Simulation summary

With HSE, we obtain for Fe replacing Nb (Fe_Nb) (site 2 of 2) in triclinic TaNb₂MoS₈ (P1, #1) (substitution level 1/4) a spin polarisation near the Fermi level of 55.45 %, a net spin moment of the cell of 1.008 μB and a largest spin moment on one atom of 3.217 μB.

With HSE03, we obtain for orthorhombic Ti₃Ir(010) surface (Immm, #71) (t_film = 8.8 Å) a calculated band gap of 0.00 eV. In experiments on bulk Ti3Ir (A15, Pm-3n), the band gap is 0 eV (a metal, no gap).

With PET-OMat-S (machine-learned potential), we obtain for vanadium replacing Mn (site 1 of 2) in monoclinic YScMn₂CSi₂ (Cm, #8) (substitution level 1/8) a substitution energy of 0.20 eV.

Calculations on monoclinic WO₃ (P2₁/m, #11) with DD-RSH-CAM yield a calculated band gap of 2.52 eV. In the lab, WO3 (phase not stated) shows a band gap of 2.7 eV (indirect, approximate).

With AM05, we obtain for tetragonal GeSi₆ (I4₁/amd, #141) a calculated widest gap near the Fermi level of 0.426 eV and a calculated gap between filled and empty levels of 0.426 eV.

With HSE, we obtain for hexagonal Hf₆InPb (P6̄m2, #187) a density of states within about 0.4 eV of the Fermi level of 0.486 states/eV per atom.

Calculations on the (110) surface of Pd8SbSe2 (C2/m) (7.7 Å film) with HSE (remark: doubtful: it includes the strain energy of another functional's geometry) yield a surface energy of 0.86 J/m2.

Calculations on monoclinic AgGa₄Al₃(010) surface (C2/m, #12) (t_film = 4.3 Å) with HSE yield a calculated band gap of 0.00 eV.

Calculations on Sn replacing Ti (Sn_Ti) in orthorhombic MgScTiS₄ (Imma, #74) (substitution level 1/4) with PBEsol+DMFT yield a largest lasting moment of a d shell in the paramagnet of 0.967 μB and a largest instantaneous moment of a d shell of 1.561 μB.

With HSE, we obtain for tetragonal Rb₃AuI₂(100) surface (I4/mmm, #139) (t_film = 7.6 Å) a calculated band gap of 3.04 eV.

With GGA-PBEsol, we obtain for In replacing Na (In_Na) (site 1 of 2) in MgZn2-type Na₂Ba (substitution level 1/24) a density of states within about 0.4 eV of the Fermi level of 0.807 states/eV per atom.

With PBEsol+DMFT, we obtain for Ru replacing Fe (Ru_Fe) in trigonal FeCo₄ (P3̄m1, #164) (16.7% Ru-doped) a largest lasting moment of a d shell in the paramagnet of 1.667 μB and a largest instantaneous moment of a d shell of 2.351 μB.

Calculations on NiFe (I41/amd) with PBEsol+SOC yield a calculated band gap of 0.00 eV.

Calculations on Si replacing As (Si_As) in cubic FrK₂As (Fm3̄m, #225) (substitution level 1/8) with r2SCANh yield a net spin moment of the cell of 1 μB and a largest spin moment on one atom of 0.177 μB.

Calculations on Rb2Cd2SSe2 (C2/m) with HSE yield a formation energy of -1.01 eV/atom.

Calculations on a neutral As vacancy (site 3 of 4) in In3Al4As4Sb3 (P1) (42-atom cell, from the pure elements) with r2SCAN+D4 (remark: doubtful: it includes the strain energy of another functional's geometry) yield a formation energy of 3.07 eV.

Calculations on monoclinic Li₂Ba₂ZrS₅(010) surface (C2/m, #12) (t_film = 8.0 Å) with HSE yield an ionization energy of 5.49 eV.

With HSE12, we obtain for monoclinic ordered Hf₀.₅Ti₀.₅S₂(100) surface (P2₁, #4) (t_film = 17.4 Å) a calculated smallest direct gap of 1.559 eV.

With GGA-PBEsol, we obtain for a neutral P-site vacancy (V_P) in tetragonal AcZn₂PN₄ (I4̄2m, #121) (32-atom supercell, referenced to the pure elements) a formation energy of 12.01 eV.

With GGA-PBEsol, we obtain for tetragonal YNbSi(100) surface (P4/nmm, #129) (t_film = 5.9 Å) a work function of 3.67 eV.

With LDA, we obtain for rhombohedral Ca₃SiN₃ (R3̄, #148) a mean electron effective mass of 1.44 m_e.

With EV93, we obtain for monoclinic TlSO₂F (P2₁/m, #11) a calculated band gap of 4.11 eV.

With r²SCAN, we obtain for As replacing Bi (As_Bi) in triclinic Sr₂HgPBi (P1̄, #2) (substitution level 1/6) a lattice constant a of 4.550 Å, a lattice constant b of 7.941 Å, a lattice constant c of 9.384 Å, a mean distance from the doped site to its 2 nearest neighbours of 2.654 Å and a change in volume per atom of -1.655 %.

With r2SCAN+D3(BJ)-ATM, we obtain for a neutral P vacancy (site 4 of 4) in In6P4AsSb (C2) (36-atom cell, from the pure elements) a formation energy of 2.23 eV.